wurtzite InP [P6₃mc], selenium interstitial | r2SCAN+rVV10, against HSE06's band edges | donor transition level below the conduction band minimum 1.23 eV | depth ΔE of the deepest defect level from the closer of Ec and Ev 0.24 eV
La₃ScO₆ [R-3], sulfur interstitial | r2SCAN, against HSE06's band edges | donor transition level below the conduction band minimum 3.71 eV | defect acceptor level above the valence band edge 3.14 eV | depth ΔE of the deepest defect level from the closer of Ec and Ev 2.50 eV
Nd3NS3 [Pnma], P on S's site | r2SCAN+rVV10, against HSE06's band edges (remark: 4f levels left out) | donor transition level below the conduction band minimum 1.18 eV | dopant acceptor level above the VBM 0.76 eV
FeGeSi₃₀ [P1], bromine interstitial | r2SCAN, against HSE06's band edges | donor transition level below the conduction band minimum 0.35 eV | depth ΔE of the deepest defect level from the closer of Ec and Ev 0.35 eV
ZnBeSi₂N₄ [I-4], sulfur interstitial | r2SCAN, against HSE06's band edges | donor transition level below the conduction band minimum 2.49 eV | depth ΔE of the deepest defect level from the closer of Ec and Ev 2.29 eV
zinc-blende CdSe [F-43m], interstitial Mg | a hydrogen-like model (on r2SCAN's band mass) (remark: a hydrogen-like estimate) | donor transition level below the conduction band minimum 0.01 eV | depth ΔE of the deepest defect level from the closer of Ec and Ev 0.06 eV
10H-SiC [P3m1], zinc interstitial | r2SCAN, against HSE06's band edges | donor transition level below the conduction band minimum 0.14 eV | depth ΔE of the deepest defect level from the closer of Ec and Ev 0.38 eV
cubic perovskite SrSiO₃, vacancy on the oxygen sublattice | r2SCAN, against HSE06's band edges | donor transition level below the conduction band minimum 1.13 eV | depth ΔE of the deepest defect level from the closer of Ec and Ev 1.38 eV
Cd7ZnTe8 [F-43m], Ge on Te's site | r2SCAN+rVV10, against HSE06's band edges | donor transition level below the conduction band minimum 1.54 eV | defect emission peak energy 0.09 eV | classical capture barrier 0.01 eV
Ga3AlN4 [Cm], Sb on Al's site | r2SCAN, against HSE06's band edges | donor transition level below the conduction band minimum 0.79 eV | depth ΔE of the deepest defect level from the closer of Ec and Ev 1.19 eV
Zr₃TiO₈ [I-42m], iron interstitial | r2SCAN, against HSE06's band edges | donor transition level below the conduction band minimum 1.15 eV | depth ΔE of the deepest defect level from the closer of Ec and Ev 2.19 eV
HgCd₃S₄ [P-43m], boron interstitial | a hydrogen-like model (on r2SCAN+rVV10's band mass) (remark: a hydrogen-like estimate) | donor transition level below the conduction band minimum 0.01 eV
LuBiO4 [P4/nbm], interstitial Zn | a hydrogen-like model (on r2SCAN's band mass) (remark: a hydrogen-like estimate) | donor transition level below the conduction band minimum 0.00 eV | depth ΔE of the deepest defect level from the closer of Ec and Ev 0.01 eV
orthorhombic CaTiO₃ [Pnma], sodium-on-calcium substitution | r2SCAN, against HSE06's band edges | donor transition level below the conduction band minimum 3.16 eV | defect acceptor level above the valence band edge 0.77 eV | depth ΔE of the deepest defect level from the closer of Ec and Ev 0.77 eV
rutile SnO2 [P42/mnm], interstitial S | r2SCAN, against HSE06's band edges | donor transition level below the conduction band minimum 0.35 eV | depth ΔE of the deepest defect level from the closer of Ec and Ev 1.11 eV
PbS [Cmcm], nitrogen interstitial | r2SCAN+rVV10, against HSE06's band edges | donor transition level below the conduction band minimum 1.29 eV | defect acceptor level above the valence band edge 0.63 eV | depth ΔE of the deepest defect level from the closer of Ec and Ev 0.63 eV
Y₂HfO₅ [Cmcm], sulfur interstitial | r2SCAN, against HSE06's band edges | donor transition level below the conduction band minimum 3.93 eV | defect acceptor level above the valence band edge 3.11 eV | depth ΔE of the deepest defect level from the closer of Ec and Ev 2.68 eV
Bi₂(SeO₃)₃ [P2₁/c], germanium-on-bismuth substitution | r2SCAN, against HSE06's band edges | donor transition level below the conduction band minimum 2.32 eV | defect acceptor level above the valence band edge 2.46 eV | depth ΔE of the deepest defect level from the closer of Ec and Ev 2.32 eV
BaV₈O₂₁ [P-1], rhodium-on-vanadium substitution | r2SCAN, against HSE06's band edges | donor transition level below the conduction band minimum 1.59 eV | defect acceptor level above the valence band edge 1.97 eV | depth ΔE of the deepest defect level from the closer of Ec and Ev 0.83 eV | defect emission peak energy 1.12 eV | classical capture barrier 0.67 eV
Mg₂GaSbN₄ [Pmn2₁], interstitial magnesium | a hydrogen-like model (on r2SCAN's band mass) (remark: a hydrogen-like estimate) | donor transition level below the conduction band minimum 0.03 eV | depth ΔE of the deepest defect level from the closer of Ec and Ev 0.14 eV
BaMg₂O₃ [Immm], carbon interstitial | r2SCAN, against HSE06's band edges | donor transition level below the conduction band minimum 2.40 eV | defect acceptor level above the valence band edge 3.83 eV | depth ΔE of the deepest defect level from the closer of Ec and Ev 2.30 eV
La₂W₂O₉ [P-1], nickel interstitial | r2SCAN, against HSE06's band edges | donor transition level below the conduction band minimum 0.58 eV | depth ΔE of the deepest defect level from the closer of Ec and Ev 1.49 eV
1T-ZrS₂, arsenic-on-sulfur substitution | r2SCAN+rVV10, against HSE06's band edges | donor transition level below the conduction band minimum 1.12 eV | defect acceptor level above the valence band edge 0.68 eV | depth ΔE of the deepest defect level from the closer of Ec and Ev 0.68 eV
stannite-type Cu₂CdSnTe₄, carbon interstitial | r2SCAN+rVV10, against HSE06's band edges | donor transition level below the conduction band minimum 0.63 eV | depth ΔE of the deepest defect level from the closer of Ec and Ev 0.11 eV